DFT results

Formula & Space group & System & Functional & Result \\
\hline
Rb$_{2}$Ba$_{2}$PI$_{3}$ & No. 166 & - & r2SCAN+rVV10 & net magnetization 0.00 μB/atom \\
InSn$_{2}$F$_{5}$ & No. 2 & gap: G0W0, wavelength: 589, thickness: 500 & r2SCAN with independent particles and G0W0's gap, at 589 nm & sub-direct-gap refractive index n(589 nm) 1.82; Δn at 589 nm (for hν < direct E$_{g}$) 0.101 \\
RhBe$_{4}$Ge & No. 216 & - & PBE & cell volume per atom 10.0 Å³/atom \\
K$_{2}$Ti$_{2}$O$_{5}$ & No. 12 & - & r²SCAN & D$_{calc}$ 3.01 g/cm^3; E$_{compound}$ − E$_{competing}$ phases 0 meV atom⁻¹; atomization energy per atom 5.72 eV per atom \\